We ran PBEsol on a neutral S vacancy (next to 2 Mo and 1 W) in a sheet of W2MoS6 (27-atom cell, from the pure elements) and found that its formation enthalpy is 3.01 eV.
We ran PW91 on a neutral Ge vacancy (site 1 of 2) in SnSi3C2Ge2 [P3m1] (32-atom cell, from the pure elements) (remark: doubtful: it includes the strain energy of another functional's geometry) and found that its formation enthalpy is 0.38 eV.
When a neutral O interstitial in KBa4Sb3O [I4/mcm] (36-atom cell, from the pure elements) is calculated with PBE, the formation enthalpy is -2.26 eV.
We ran LDA on a neutral Al antisite on the In site (AlIn) in InScAlN3 [P3m1] (24 atoms per supercell, pure elements as reference) (remark: doubtful: it includes the strain energy of another functional's geometry) and found that its formation enthalpy is -2.30 eV.
When a neutral Zn antisite on the Zr site (ZnZr) in Zr3Cu2Zn [Fd-3m] (24 atoms per supercell, pure elements as reference) is calculated with PBE (remark: doubtful: it includes the strain energy of another functional's geometry), the formation enthalpy is -0.13 eV.
When a neutral S antisite on the Se site (SSe) in Cd2SeS [P-4m2] (32 atoms per supercell, pure elements as reference) is calculated with PBEsol, the formation enthalpy is -0.15 eV.
We ran PBEsol on a neutral Sb antisite on the La site (SbLa) in Ba2LaSbO6 [R-3] (40 atoms per supercell, pure elements as reference) and found that its formation enthalpy is 5.90 eV.
When a neutral H interstitial (H(i)) in Cu2Cd5 [P63/mmc] (28-atom cell, Cd-rich growth conditions) is calculated with r2SCAN (remark: doubtful: it includes the strain energy of another functional's geometry), the formation enthalpy is 0.48 eV.
When a neutral S vacancy (site 4 of 4) in PtSSe [P3m1] (36-atom cell, from the pure elements) is calculated with rev-vdW-DF2 (remark: doubtful: it includes the strain energy of another functional's geometry), the formation enthalpy is 2.04 eV.
When a neutral Si vacancy in CoNiSi4 [P4/mmm] (24-atom cell, from the pure elements) is calculated with r2SCAN, the formation enthalpy is 2.30 eV.
When a neutral vacancy on the O sublattice (VO) (site 5 of 6) in Hf3ZrO8 [Amm2] (24 atoms per supercell, pure elements as reference) is calculated with SevenNet-l3i5 (machine-learned potential), the formation enthalpy is 6.33 eV.
When a neutral Hf vacancy in HfZrO4 [P-4m2] (24-atom cell, from the pure elements) is calculated with PBEsol (remark: doubtful: it includes the strain energy of another functional's geometry), the formation enthalpy is 17.05 eV.